Computed values

| Crystal | Symmetry | Case | Theory | Remark | Result | measured |
|---|---|---|---|---|---|---|
| AgLiTa$_{2}$O$_{6}$ | Cmmm | P = 12 GPa | RPBE | - | directionally averaged hole effective mass (harmonic mean) 0.790 m_0 | - |
| BaSnHf$_{2}$O$_{6}$ | P4/mmm | P = 10 GPa | r2SCAN | doubtful | directionally averaged hole effective mass (harmonic mean) 0.820 m_0 | - |
| 8H-zinc sulphide | P6$_{3}$mc | - | LDA | - | directionally averaged hole effective mass (harmonic mean) 0.392 m_0 | ZnS (phase not stated): hole mass 0.58 m_e (300 K, zincblende and wurtzite not distinguished) |
| ordered TlMg$_{0.5}$Zn$_{0.5}$H$_{3}$ | Fm-3m | (110) in-plane biaxial strain of +2.4% | PBE | doubtful | directionally averaged hole effective mass (harmonic mean) 0.667 m_0 | - |
| KLiH2O2 | C2 | - | PBEsol+D3(BJ) | doubtful: it relaxed to a cell whose proportions differ from the given one's by over 8% | directionally averaged hole effective mass (harmonic mean) 2.485 m_0 | - |
| orthorhombic lithium indium selenide | - | - | WC | - | directionally averaged hole effective mass (harmonic mean) 0.502 m_0 | - |
| CdZn5S6 | P3m1 | +1% biaxial strain in the (0001) plane | PBE | - | directionally averaged hole effective mass (harmonic mean) 0.557 m_0; strain energy per atom 1.412 meV per atom; avg. in-plane stress (+ = tension) 1.250 GPa | - |
| Ge$_{2}$As$_{2}$Te$_{5}$ | P-3m1 | +1.6% equibiaxial strain in (0001), other strain components zero | rev-vdW-DF2 | doubtful: the gap is so narrow that the bands may be inverted | directionally averaged hole effective mass (harmonic mean) 0.138 m_0 | - |
| BiSbSe$_{3}$ | R3m | - | r2SCAN+D4 | - | directionally averaged hole effective mass (harmonic mean) 0.288 m_0 | - |
| CaZnCl$_{4}$ | P2/m | - | PBE+D3(BJ) | doubtful | directionally averaged hole effective mass (harmonic mean) 1.953 m_0 | - |
| GaB$_{4}$As$_{5}$ | Cm | - | optB88-vdW | - | directionally averaged hole effective mass (harmonic mean) 0.247 m_0 | - |
| K$_{2}$PtC$_{2}$ | P-3m1 | [11-20]–[1-100] shear strain: +3.6% | PBE | doubtful | directionally averaged hole effective mass (harmonic mean) 0.488 m_0 | - |
| CsRbNaScF6 | P42/mmc | - | PBEsol | doubtful | directionally averaged hole effective mass (harmonic mean) 3.617 m_0 | - |
| YInO$_{3}$ (yttrium indium oxide) | R32 | - | r2SCAN+rVV10 | doubtful | directionally averaged hole effective mass (harmonic mean) 1.692 m_0 | - |
| MgGeN$_{2}$ (magnesium germanium nitride) | P3m1 | - | SCAN | doubtful | directionally averaged hole effective mass (harmonic mean) 0.461 m_0 | - |
| ordered Cd$_{0.5}$Zn$_{0.5}$S | P3m1 | (10-10) in-plane biaxial strain of -1.2% | PBE | - | directionally averaged hole effective mass (harmonic mean) 0.490 m_0; strain energy per atom 2.356 meV per atom; avg. in-plane stress (+ = tension) -1.218 GPa | - |
| PbSnCl$_{4}$ | C2/m | - | PBEsol | doubtful | directionally averaged hole effective mass (harmonic mean) 3.342 m_0 | - |
| ordered Sc$_{0.5}$In$_{0.5}$N | P4/mmm | under uniaxial strain of +1.5% in the [001] direction | PBEsol | - | directionally averaged hole effective mass (harmonic mean) 0.500 m_0; strain energy per atom 1.796 meV per atom; σ$_{uniaxial}$ (tensile > 0) 3.326 GPa | - |
| ordered BaZr$_{0.5}$Ti$_{0.5}$O$_{3}$ | P4mm | (001) in-plane biaxial strain of -2.4% | PBE | doubtful | directionally averaged hole effective mass (harmonic mean) 1.354 m_0 | - |
| YIn2BN4 | I4/mmm | - | PBE | doubtful: the gap is so narrow that the bands may be inverted | directionally averaged hole effective mass (harmonic mean) 0.129 m_0 | - |
| YNbO$_{4}$ (yttrium niobate) | Cmmm | P = 6 GPa | LAK | - | directionally averaged hole effective mass (harmonic mean) 2.197 m_0 | - |
| HfSnS3Se | P3m1 | -1.2% uniaxial strain along [1-100] | PBE | - | directionally averaged hole effective mass (harmonic mean) 0.322 m_0 | - |
| ordered In$_{0.5}$GaAl$_{0.5}$O$_{3}$ | R3 | (0001) in-plane biaxial strain of -1.5% | PBEsol | doubtful | directionally averaged hole effective mass (harmonic mean) 2.333 m_0 | - |
| Sr2HfTiO6 | P4/mbm | - | PBEsol | doubtful | directionally averaged hole effective mass (harmonic mean) 1.737 m_0 | - |